Calculated properties

When BeHF in Cmce, #64 is calculated with r2SCAN+rVV10, the net magnetization is 0.00 μ_B/atom.

We ran r2SCAN+U on FeB₂O₄ in I4̄, #82 and found that its site magnetic moment (max.) is 3.44 Bohr magnetons, its volume magnetization μ0M is 0.00 T and its lowest energy among non-FM spin configurations, referenced to FM is -14 meV per magnetic atom.

When Sb₂O₃ in Pccn, #56 is calculated with r2SCAN, the ΔHf is -1.40 eV/atom. When it is measured, the formation enthalpy is -709 kJ/mol, or -1.47 eV/atom (α, orthorhombic).

We ran r2SCAN on FeMoN₂ in P6₃/mmc, #194 and found that its ΔHf is -0.40 eV/atom.

When Rb2TlScF6 in F-43m is calculated with HSE06, the volume is 20.3 Å^3/atom.

When NH₄Cu₂F₅ in Cc, #9 is calculated with HSE06, the net magnetization is 0.00 μ_B/atom.

We ran r2SCAN on KAlTe₂ in I4̄m2, #119 and found that its calculated band gap is 1.60 eV.

We ran r2SCAN on MnSiN₂ in Pna2₁, #33 and found that its ΔHf is -1.04 eV/atom.

We ran PBE on TaMnGe in P-62m and found that its site magnetic moment (max.) is 2.01 Bohr magnetons and its absolute value of the spin polarization at EF is 19 %.

When O3-CoO₂ is calculated with r2SCAN, the density is 4.89 g/cc and the cohesive energy per atom is 4.47 eV/atom.

We ran HSE06 on CsPbAs in R3m, #160 and found that its calculated band gap is 0.75 eV.

When cubic antiperovskite Ca₃AsN is calculated with r2SCAN, the net magnetization is 0.00 μ_B/atom.

We ran PBE on Ba2Pt3O4Cl2 in I4/mmm and found that its ΔHf is -1.16 eV/atom.

We ran r2SCAN+rVV10 on Cs₃HgBr₅ in I4/mcm, #140 and found that its net magnetization is 0.00 μ_B/atom.

When LiTi2Se3 in R-3m is calculated with r2SCAN, the volume is 19.0 Å^3/atom.

We ran PBE on Zr4OsIr2Cl2 in P-4m2 and found that its volume is 21.3 Å^3/atom.

We ran r2SCAN on Li3Ca4Y2Al9 in R-3m and found that its volume is 21.3 Å^3/atom.

When KAgZnS2 in Cmme is calculated with r2SCAN+rVV10, the volume is 23.6 Å^3/atom.

When Ra(N₃)₂ in C2/c, #15 (compare: mixture) is calculated with PBE against the same mixture, the ΔE_PBE vs. competing-phase mixture is 60 meV/atom.

We ran PBE on CsRbSe in Pnma and found that its calculated Eg^dir is 1.76 eV.

When CsCoF₄ in P4/mmm, #123 is calculated with r2SCAN+rVV10, the ΔHf is -2.59 eV/atom.

We ran r2SCAN on VCl₂ in Pbcn, #60 and found that its site magnetic moment (max.) is 2.45 Bohr magnetons, its volume magnetization μ0M is 0.00 T and its lowest energy among non-FM spin configurations, referenced to FM is -11.9 meV per magnetic atom.

We ran HSE06 on Fe₂O(PO₄) in C2/c, #15 and found that its calculated band gap is 0.85 eV.

When AgScTi2Se6 in P-31m is calculated with HSE06, the calculated band gap is 0.46 eV.